## Sn2PtS4Se2 (Cm, no. 8), freestanding sheet, 2 layers
rVV10 results
remark: doubtful
ionisation energy: 6.20 eV

## ordered Ga0.75Al0.25As0.5Sb0.5(010) surface (Cm, no. 8), 10.5 Å film
DFT-LDA results
remark: doubtful: it includes the strain energy of another functional's geometry
E_surf: 0.67 J m-2

## ordered Si0.5Ge0.2Sn0.3 (Imm2, no. 44), neutral Ge-site vacancy (VGe) (next to 4 Sn), 30-atom cell, from the pure elements
DFT-LDA results
remark: doubtful: it includes the strain energy of another functional's geometry
ΔEf: 1.41 eV

## Ta3Zn2N (P4132, no. 213), Ta-site Hf (HfTa), 1 in 12
r2SCAN meta-GGA results
calculated highest occupied to lowest unoccupied eigenvalue gap: 0.000 eV

## CsHPtF6 (C2, no. 5), neutral F self-interstitial (F_{i}), 36-atom cell, from the pure elements
SevenNet-l3i5 (machine-learned potential) results
ΔEf: -1.34 eV

## NbTi2C3 (P-3m1), (10-10) surface, 13.3 Å film
DFT-LDA results
calculated electronic band gap: 0.00 eV

## ordered In0.75Al0.25Sb0.75As0.25 (Pm, no. 6)
r2SCAN meta-GGA results
average distance from Sb to its 4 nearest neighbors: 2.783 Å
average distance from As to its 4 nearest neighbors: 2.660 Å

## IrIn2BiO8(010) surface (Cmmm, no. 65), 6.9 Å film
r2SCAN meta-GGA results
remark: not the ground state
E_surf: 0.57 J m-2

## TiCl2 (R3m, no. 160), freestanding sheet, 2 layers
rVV10 results
CBM effective mass: 1.57 m_0

## YNiP2(100) surface (I-4m2, no. 119), 3.8 Å film
PBEsol+DMFT results
largest persistent d-electron local moment in the paramagnet: 0.076 μ_B
largest instantaneous d-electron local moment: 0.978 μ_B
quasiparticle mass renormalization: 1.198

## Ti4NiCu3 (Pmm2)
r²SCAN-L results
remark: doubtful: it includes the strain energy of another functional's geometry
ΔHf: -0.19 eV atom⁻¹

## InGa5PSb5 (P3m1), Si substituting for Ga (site 1 of 5), 1 in 20
r2SCAN meta-GGA results
substitutional energy: 1.33 eV

## SrAuAg2 (R3m), (11-20) surface, 9.3 Å film
DFT (PBEsol) results
vacuum work function: 3.81 eV

## Ca4Y3ScTe8 (R-3m, no. 166), neutral Sc self-interstitial (Sc_{i}), 32-atom cell, from the pure elements
DFT (PBEsol) results
ΔEf: 2.70 eV

## In3Al2As5 (I-4m2), neutral As vacancy (next to 2 Al and 2 In), 30-atom cell
r²SCAN+D4 results
calculated width of the largest electronic gap close to EF: 0.713 eV
calculated highest occupied to lowest unoccupied eigenvalue gap: 0.000 eV

## cubic spinel MgV2O4, Mg-site Ru (Ru_{Mg}), 1 in 4
DFT (PBEsol) results
remark: not the ground state; doubtful
substitutional energy: 6.50 eV

## CaO3, (010) film, about 9 Å thick, with Se for the outermost O
HSE06 hybrid DFT results
ionisation energy: 6.58 eV

## Ag5Al4(100) surface (I4/mmm, no. 139), 8.7 Å film
r2SCAN meta-GGA results
mean distance to the closest neighbouring atom: 2.769 Å
extent of the slab's atomic coordinates along the surface normal: 7.397 Å
shortest interatomic distance: 2.715 Å

## Pd6Ge2As (P31m, no. 157), Ge-site Al (AlGe), 1 in 12
r²SCAN+rVV10 results
remark: doubtful
density of states within about 0.4 eV of the Fermi energy: 0.238 states/eV per atom

## Ba6FeCoC8 (P-1, no. 2)
r2SCAN meta-GGA results
remark: doubtful: it includes the strain energy of another functional's geometry
ΔHf: -0.08 eV atom⁻¹

## RbAgS3(001) surface (C2/c, no. 15), 3.5 Å film
DFT (PBEsol) results
E_surf: 0.15 J m-2

## MnFe2Pt8(100) surface (C2/m, no. 12), 13.3 Å film
vdW-DF2 results
magnetic moment: 1.09 μB per atom

## Cd6S4SeTe (P1, no. 1), Cd-site In (InCd) (next to 2 S, 1 Se and 1 Te), 1 in 12
r2SCAN meta-GGA results
a-axis lattice constant: 4.300 Å
b-axis lattice constant: 7.407 Å
length of lattice vector c: 11.30 Å
average bond length at the dopant site (4 nearest neighbors): 2.672 Å
volume change per atom: 1.332 %

## Ni4CuAl5 (P4/mmm, no. 123)
optB88-vdW results
density of states within about 0.2 eV of the Fermi energy: 0.361 states/eV per atom

## Cr2ZrS4(001) surface (C2/m, no. 12), 16.2 Å film
HSE06 hybrid DFT results
magnetic moment: 0.98 μB per atom

## Ca2PtAu(010) surface (Amm2, no. 38), 3.9 Å film
r2SCAN meta-GGA results
vacuum work function: 2.65 eV

## W2RuNi, thin (100)-oriented layer, about 8 Å thick ({110} on the underlying tetragonal axes), with Rh for the outermost Ni
HSE06 hybrid DFT results
calculated electronic band gap: 0.00 eV

## Ta2W3C5 (Cm), V substituting for W (site 2 of 2), 1 in 9
DFT (PBEsol) results
substitutional energy: 0.36 eV

## antifluorite Li2O(110) surface, 8.1 Å film
PBEsol+D3(BJ) results
remark: doubtful: it includes the strain energy of another functional's geometry
E_surf: 1.59 J m-2

## La8Ge3AsTe4 (R-3m, no. 166)
optPBE-vdW results
density of states within about 0.4 eV of the Fermi energy: 0.286 states/eV per atom

## MnWN2 (P63/mmc, no. 194), W-site Sn (SnW), 1 in 8
optPBE-vdW results
remark: doubtful
net spin magnetic moment per cell: 16.97 μ_B

## BaZrNb2O8 (P-3m1, no. 164)
r²SCAN+D3(BJ)-ATM results
cell volume per atom: 18.1 A^3/atom